- Rb7Ce4GdS12 in P2/m, (131) surface: r2SCAN+rVV10 E_surf 0.44 J/m^2
- PbNd3Sb4Se4S8 in P1, (10-1) surface plane: r2SCAN+rVV10 E_surf 0.40 J/m^2
- nickel disilicide (NiSi2) in Fm-3m, (110) surface plane: RPBE Ead of O using RPBE -1.03 eV, CO adsorption energy (RPBE) -0.93 eV, E_ads(O) − E_ads(CO) (RPBE) -0.10 eV
- WPt in R-3m: r2SCAN shear elastic modulus 54 GPa, tensile modulus 154 GPa